r2SCAN+rVV10 gives held-flat layered hexagonal AlN with O on the anion sublattice (6.25% of sites) and compensating vacancies on the cation sublattice (2.08% of sites) (clamped to the wurtzite phase's (0001) plane at +3% biaxial strain, Al47N45O3 cell) (remark: not checked against measurements) an energy relative to the wurtzite film of 194.3 meV per formula unit.
HSE06 on r2SCAN+rVV10 geometries predicts that layered hexagonal phase of Al₀.₆₇Sc₀.₃₃N with an yttrium cation fraction of 16.7%, constrained to stay flat (εxx = εyy = +3% referred to the wurtzite phase's (0001) plane, one SQS realization, Al₂₄Sc₁₆Y₈N₄₈) (remark: not checked against measurements) has an energy relative to the wurtzite film of 64.1 meV per formula unit.